Relaxed structures from a DFT study of Ta on Hf's site next to interstitial N in HfO2 (P21/c)

They can include metastable forms, forms that only their symmetry keeps from distorting, and reference structures, such as a clean host or a free molecule. Many lattices were held, and may come from another functional. Learned potentials proposed many of the starting structures, and made any amorphous part.

A supercell with the defect (47 Hf, 1 N, 96 O and 1 Ta atoms, charge +1, net moment 1 μB), relaxed in HSE06:
145
Lattice="-4.2489 10.3633 -5.2169 4.2489 10.3633 5.2169 11.0918 -5.1816 -5.2374" pbc="T T T"
Hf 7.752 5.387 -8.93
O 6.202 6.537 -7.97
O 6.658 3.867 -7.729
O 6.626 9.078 -7.722
O 8.51 6.086 -7.07
O 8.486 11.23 -7.101
O 8.492 0.885 -7.041
O 3.378 6.07 -7.045
Hf 5.094 4.985 -6.754
Hf 5.068 10.144 -6.736
Hf 7.299 2.382 -6.315
Hf 2.189 7.554 -6.311
Hf 7.348 7.6 -6.319
O 9.034 -1.718 -6.034
O 3.909 3.486 -6.025
O 9.002 3.498 -6.022
O -1.21 8.651 -6.023
O 3.893 8.653 -6.019
O 8.948 8.82 -5.847
O 10.816 1.279 -5.357
O 5.764 6.465 -5.359
O 10.851 6.46 -5.38
O 10.902 -3.917 -5.349
O 5.741 1.267 -5.341
O 0.621 6.442 -5.34
O 0.618 11.646 -5.348
O 5.746 11.624 -5.343
O 10.852 11.619 -5.341
O 6.214 3.94 -5.113
O 1.099 9.121 -5.12
O 6.202 9.11 -5.106
O -2.019 11.919 -4.576
O 8.077 6.888 -4.452
O 8.071 12.054 -4.451
O 8.042 1.731 -4.433
O 2.935 6.894 -4.425
O 2.944 12.065 -4.446
Hf 9.736 2.85 -4.15
Ta -0.416 13.052 -4.211
Hf 9.765 -2.366 -4.146
Hf 4.65 2.81 -4.149
Hf -0.458 7.987 -4.141
Hf 4.66 7.979 -4.145
Hf 9.768 8.012 -4.116
Hf 4.654 13.167 -4.145
Hf 9.759 13.181 -4.139
Hf 6.873 0.217 -3.713
Hf 11.85 0.309 -3.747
Hf 1.759 5.394 -3.704
Hf 6.876 5.417 -3.711
Hf 11.989 5.403 -3.714
Hf 1.795 10.555 -3.709
Hf 6.878 10.573 -3.695
Hf 12 10.587 -3.692
Hf 6.876 15.762 -3.703
O 8.588 -0.867 -3.425
O 3.468 4.301 -3.406
O 8.578 4.322 -3.408
O -1.647 9.46 -3.386
O 3.485 9.478 -3.409
O 3.453 14.651 -3.407
O 8.589 14.671 -3.417
O 8.566 9.463 -3.342
O -1.886 13.584 -2.914
O 0.215 11.699 -2.801
O 5.308 1.334 -2.736
O 10.379 1.379 -2.727
O 0.199 6.516 -2.727
O 5.3 6.506 -2.731
O 10.434 6.516 -2.732
O 5.308 11.692 -2.735
O 10.427 11.709 -2.733
O 5.304 16.87 -2.729
O 5.779 -1.34 -2.511
O 0.677 3.836 -2.506
O 5.788 3.855 -2.493
O 10.901 3.862 -2.511
O 0.676 9.033 -2.503
O 5.784 9.021 -2.496
O 10.907 9.039 -2.501
O 0.597 14.188 -2.523
O 5.78 14.213 -2.511
O 2.512 0.871 -1.883
O 7.611 0.872 -1.828
O 2.492 6.029 -1.8
O 7.626 6.074 -1.828
O 12.746 6.061 -1.832
O 2.492 11.226 -1.817
O 7.622 11.255 -1.823
O 2.48 16.404 -1.813
Hf 4.212 -0.223 -1.562
Hf -0.893 4.959 -1.535
Hf 4.213 4.958 -1.538
Hf 9.34 4.977 -1.534
Hf -0.897 10.142 -1.527
Hf 4.224 10.142 -1.53
Hf 9.326 10.146 -1.518
Hf 4.216 15.328 -1.537
Hf -0.879 15.378 -1.442
Hf 1.328 2.343 -1.135
Hf 6.467 2.378 -1.116
Hf 11.559 2.377 -1.096
Hf 6.441 7.55 -1.082
Hf 1.328 7.562 -1.096
Hf 11.565 7.557 -1.096
Hf 1.331 12.739 -1.093
Hf 6.447 12.746 -1.098
Hf 1.336 17.93 -1.086
O 3.094 3.375 -0.821
O 8.154 3.479 -0.806
O 13.273 3.461 -0.815
O 3.041 8.635 -0.807
O 8.142 8.651 -0.782
O 3.033 13.829 -0.806
O 4.873 6.404 -0.112
O 9.996 6.439 -0.123
O 4.875 11.618 -0.129
O 0.256 3.934 0.117
O 5.32 3.864 0.146
O 10.473 3.921 0.101
O 0.233 9.117 0.108
O 5.338 9.091 0.107
O 10.466 9.105 0.102
O 0.255 14.298 0.118
O 5.344 14.292 0.1
O 0.237 19.465 0.117
O 2.046 6.898 0.788
O 7.177 6.88 0.799
O 12.312 6.894 0.779
O 2.069 12.082 0.788
O 7.189 12.079 0.772
O 2.072 17.264 0.792
Hf 3.773 7.981 1.081
Hf 8.898 7.977 1.073
Hf 3.785 13.167 1.068
Hf 5.993 5.385 1.53
Hf 6.01 10.574 1.492
N 2.616 4.308 1.564
O 2.607 9.484 1.809
O 7.718 9.473 1.797
O 2.616 14.671 1.812
O 4.416 6.501 2.501
O 4.441 11.689 2.48
O 4.917 9.02 2.715
Hf 3.356 10.142 3.688
